First-principles data

gaseous VOBr2, name: dibromooxovanadium by PBE0-D3(BJ)//ωB97X-D3(BJ) (remark: not checked against measurements; the double hybrid and the other functionals disagree) → vertical ionisation energy (VIE) 9.96 eV
N-for-O substitution in amorphous Ga-Zn oxide with 2 Ga to every 1 Zn, O site originally coordinated by three Ga atoms at 1.84, 1.86 and 1.87 Å by HSE06 (relaxed in HSE06) (remark: a learned potential made the glass; not checked against measurements, and a related check on crystals missed; one site in one model) → U_eff -0.19 eV
the gas-phase dissociative ionization e⁻ + GeH(OH)2 → Ge(OH)2 + H⁺ + 2 e⁻ by B2GP-PLYP-D3(BJ)//ωB97X-D3(BJ) (remark: not checked against measurements) → E$_{th}$ (thermochemical, 0 K) 14.59 eV
B in place of one Sc atom 4.8 Å below the Sc-terminated ScSi(010) surface, axes c < a < b, B relaxes off the site by RPBE on rescaled rev-vdW-DF2 geometries (remark: the same calculation in rev-vdW-DF2 missed its lab check on pure metals; run without spin, though it may be magnetic) → substitutional incorporation energy (B source: gaseous BH$_3$ minus 3/2 H$_2$, Sc sink: crystalline Sc) 3.17 eV
monoclinic (P21/c) ZrO2 with Ba on 6.25% of the cation sites and compensating vacancies on 3.12% of the O sites, clamped to the polar phase's (001) plane at 0% biaxial strain, in its own lowest orientation, one quasi-random Zr30Ba2O62 cell by r²SCAN (remark: not checked against measurements) → shortest axis of the pseudocubic unit cell 5.072 Å, intermediate pseudocubic lattice constant 5.329 Å, pseudocubic long-axis length 5.331 Å
lone magnesium atom on a free-standing one-layer 1T-SnS$_2$ membrane with two S vacancies, one in each face and as near each other as possible by rev-vdW-DF2 on r2SCAN+rVV10 geometries (remark: not checked against measurements; may not be converged) → penetration barrier through the sheet from the most stable site 2.51 eV
amorphous In-Ga-Zn-O (In:Ga:Zn = 2:1:1), O atom (neighbours Zn at 2.04 Å (which has 4 O), In at 2.18 Å (5 O), In at 2.20 Å (5 O), In at 2.25 Å (6 O)), undefected host, quenched structure no. 3 by r²SCAN (remark: not checked against measurements; a learned potential made the glass) → O 1s BE shift (initial state only) vs. mean O BE of the defect-free film 0.24 eV
a regular Si-O bond near the interface of amorphous La2O3 on amorphous SiO2, 2.7 Å into the amorphous SiO2 from interface 1, total charge 0, reaction: Si-O + H2O → Si-OH + H-O by HSE06 (remark: one path at one site in one model; not checked against measurements) → ΔE = E$_{final}$ − E$_{initial}$ -1.71 eV
β-trisilicon tetranitride (space group P6$_3$/m, No. 176), silicon vacancies, direction-averaged, q = -4, n$_{def}$ = 1e20 cm⁻³, carrier-phonon scattering not included by HSE06 (partly with r2SCAN force constants) + T-matrix and Boltzmann transport (remark: the same calculation in r2SCAN missed its lab check on dopants that give free carriers; the defect's scattering is probably a little low; this method makes the pure crystal's conductivity far too high; a lower structure may have been missed; this charge state may not be the stable one) → added lattice thermal resistivity Δ(1/κ$_L$) at room temperature 7.3 m K/kW
CHCC(ads) → CH(ads) + C2(ads) on CoSi$_2$(111) (Si termination, Si precoverage 16.1 nm⁻²), periodic surface cell of 1.12 square nanometres by rev-vdW-DF2 (remark: this method missed its lab check on clean surfaces' barriers; the barrier may be too high, as the path starts above the reactants' lowest state; the surface itself rearranges; the products may have a lower form, or attract) → transition-state energy relative to the separately adsorbed products 0.70 eV
M-phase (P21/c) HfO$_2$ (111) film with 5 layers of metal ions and vacuum on both sides, with 1 adsorbed NH$_3$ per face in a 49 Å² surface unit cell by r2SCAN+rVV10 (remark: not checked against measurements) → cation interlayer relaxation Δd_1,2 vs. bulk (counted from the surface inward, top and bottom averaged) 0.0 %, cation interlayer relaxation Δd_2,3 vs. bulk (counted from the surface inward, top and bottom averaged) 0.3 %
an isolated pair of neutral C and Tl atoms, lowest electronic state found by scalar-relativistic r2SCAN → energy of the next electron configuration found above the lowest at 0.5 Å separation 0.52 eV, energy of the next electron configuration found above the lowest at 1.5 Å separation 0.89 eV, energy of the next electron configuration found above the lowest at 1.6 Å separation 0.32 eV, energy of the next electron configuration found above the lowest at 1.8 Å separation 0.59 eV
gas-phase dissociative ionization e⁻ + nBuNH2 → CH3CH2CH2CHNH2⁺ + H + 2 e⁻, parent molecule: butylamine by B2GP-PLYP-D3(BJ)//ωB97X-D3(BJ) (remark: this method's mean absolute error is over its lab check's limit) → E$_{th}$ (thermochemical, 0 K) 9.26 eV
Si$_4$O$_5$N$_2$/Si(001) interface, Si atom (bonded to 3 N at 1.73 to 1.83 Å and 1 Si at 2.35 Å; 1.4 Å into the amorphous Si4O5N2 from the interface) in a stack by r2SCAN ΔSCF on HSE06 geometries (remark: atoms' shifts narrowly missed their lab check; one small model of the interface; the frozen core made Si's shifts 12% too large in test molecules; includes this model's interface dipole) → E$_B$ − ⟨E$_B$⟩ for Si 2p (average taken inside the Si layer) 2.57 eV
HNMe2 adsorbed on a free monolayer of WSe2, molecular adsorbate, areal density 0.66 nm⁻² by ωB97M-V//r2SCAN+rVV10 (remark: not checked against measurements) → binding energy to the surface (negative if bound) -0.43 eV
gaseous GeF(OH)⁺, doublet, cation of: fluoro(hydroxo)germanium by ωB97X-D3(BJ) → ZPVE 0.417 eV
isolated C adatom on the bare TiN(100) surface by RPBE (remark: not checked against measurements) → adatom adsorption energy, E$_{ads}$ = E(slab+atom) − E(slab) − E(atom) -5.094 eV
amorphous In-Ga-Zn-O (In:Ga:Zn = 1:2:1), O atom (bonded to 1 In and 2 Ga; 3.19 Å from the defect) at interstitial H (charge +1; as a hydroxyl; nearest metals Ga at 2.4 Å, Ga at 2.4 Å, Ga at 2.7 Å, Ga at 2.8 Å and Ga at 3.2 Å) by r²SCAN (remark: not checked against measurements; a learned potential made the glass; includes a lasting rearrangement of the glass; without the cell's charged background, about 0.2 eV higher per unit of positive charge; with the core hole its sign may differ) → O 1s BE shift (initial state only) vs. mean O BE of the defect-free film -0.11 eV, initial-state ΔBE(O 1s) vs. the same atom without the defect -0.02 eV
second intermediate in the aqueous cleavage of the Si-O bond of Si(OH)3-OSiF3 (a cluster model of SiO2) by water, 3 further explicit waters, in pure water, associative path; at this point: adduct by ωB97M-V/SMD//B3LYP-D4 → WBI(Si–O_leaving) 0.48, q$_{IAO}$(central Si) 1.88 e, charge of the departing O atom in the intrinsic atomic orbital basis -1.04 e
fluorinated wurtzite ZnO(10-10), with 11.9 F per nm², reaction Zn(CH3)* + F* + CH4(g) → Zn(CH3)2* + HF(g) at a top Zn atom (originally bonded to 4 F and 1 O), 1.34 nm² cell by r2SCAN+rVV10 (remark: not checked against measurements; a state may be metastable; the surface is metastable, as it has a lower form) → reaction energy of the ligand's uptake 1.95 eV
bare Ru(0001), inhibitor layer of acetone (bound by acetone → C3H5O* + ½ H2), 1.57 nm² cell by r2SCAN+rVV10 (remark: this method missed its lab check on layers' densities and losses) → reaction energy per added molecule from 4.4 to 5.1 per nm² -0.16 eV
gaseous CH3C(O)NCH2, 10 Pa in 100 Pa N$_2$ by unimolecular rate theory on PBE0-D3(BJ) (remark: the same calculation in ωB97M-V missed its lab check on main-group rates; faster routes may be missing) → log10 of the upper limit to the total single-step unimolecular decomposition rate in s⁻¹ at 100 °C -19.3, log10 of the upper limit to the total single-step unimolecular decomposition rate in s⁻¹ at 200 °C -11.4, log10 of the upper limit to the total single-step unimolecular decomposition rate in s⁻¹ at 300 °C -6.4, log10 of the upper limit to the total single-step unimolecular decomposition rate in s⁻¹ at 400 °C -3.1, T(k$_{tot}$,upper = 0.01 s⁻¹) for one-step unimolecular decomposition 440 °C
C40 niobium disilicide by r2SCAN + Boltzmann transport (remark: this method missed its lab check) → ρ$_{ph}$ along the a axis at 295 K 39.9 μΩ cm, electrical resistivity due to phonon scattering at 295 K, current along c 21.2 μΩ cm, orientationally averaged phonon-limited resistivity at 295 K 30.8 μΩ cm
c-diindium trioxide, $\mathrm{Cu_{In}}$, charge 0, spin 1, on the In site with 6 O at a mean 2.18 Å, about S6 symmetry, nucleus: In with 6 O at 2.14 to 2.23 Å, 6.36 Å from the atom with the most spin, mean of 6 alike by PBEsol on HSE06 geometries (remark: the sign means little, as η is near 1) → indium-115 quadrupole coupling constant eQV_zz/h 99.9 MHz